r²SCAN predicts that CdSiSb2 in I-42d has a shallow-donor binding energy in the hydrogenic effective-mass approximation of 2.4 meV, a donor Bohr radius of 186.8 Å and a total (electronic + ionic) dielectric constant ε0 for screening of a point charge of 16.3.
HSE06 predicts that SbC2N2F5 in Cmcm, No. 63 has a computed Eg (direct) of 6.31 eV and a computed band gap in the presence of spin-orbit coupling of 6.28 eV.
r²SCAN gives Ru8Ag8O27 in P-4m2, No. 115 a maximum magnetic moment on an individual atom of 1.14 μ_B, a magnetization of 0.00 T, a Fermi-level spin polarization magnitude of 0.00 % and an energy of the lowest non-ferromagnetic order relative to the ferromagnetic state of -23 meV per magnetic atom.
r²SCAN predicts that LaSr3As2Te in C2, No. 5 has a computed bandgap energy of 0.3 eV.
HSE06, as a correction to r2SCAN+U+rVV10 gives a NbFeMn2O6(11-20) slab in R3, No. 146 (remark: a learned potential puts a cut that couldn't be used 0.29 J/m² lower) a HSE06 depth of the valence band maximum below the vacuum level of 6.43 eV and a hybrid-functional (HSE06) electron affinity at the most stable facet of 3.67 eV.
LDA gives a Pt5TiSi(112) slab in P4/mmm, No. 123 an electron work function of 5.6 eV.
r²SCAN predicts that Pt3AgSn4 in P-3m1 has a crystallographic density Dx of 11.56 g cm⁻³, a decomposition energy (negative if stable) of 47 meV atom⁻¹, an atomisation energy per atom of 4.54 eV atom⁻¹ and an electronic DOS g(EF) of 0.41 per eV per atom.
r²SCAN predicts that Ru2SrAs2 in I4/mmm, No. 139 has an E_form of -0.8 eV atom⁻¹.
r²SCAN predicts that CrRuRh2InAs12 in P-1 has a G-modulus of 74 GPa and an elastic modulus (E) of 184 GPa.
r²SCAN gives mullite-type Fe4Bi2O9 a crystallographic density Dx of 6.41 g cm⁻³, a decomposition energy (negative if stable) of -1 meV atom⁻¹ and an atomisation energy per atom of 4.81 eV atom⁻¹. In experiments on it, the density is 6.51 g/cm³ (orthorhombic, ceramic).
r²SCAN predicts that Nb2TiScC3N in P2_1/m, No. 11 has an E_form of -1.1 eV atom⁻¹.
r2SCAN+rVV10 gives the (10-1) surface of Li4Ca3Si2N6 in C2/c a surface formation energy of 0.9 J m-2.
r²SCAN gives Ti2TaW2C5 in R-3m a crystallographic density Dx of 10.99 g cm⁻³, an atomisation energy per atom of 7.57 eV atom⁻¹ and an electronic DOS g(EF) of 0.244 per eV per atom.
r²SCAN gives Zn8In3Ga5O20 in R3m a V/N of 12 Å³/atom.
HSE06+D3 gives Bi2GeS4 in R-3m, No. 166 a computed bandgap energy of 1.0 eV.
r²SCAN predicts that an Al3Zr5C(21-30) slab in P6_3/mcm, No. 193 has a surface formation energy of 1.9 J m-2.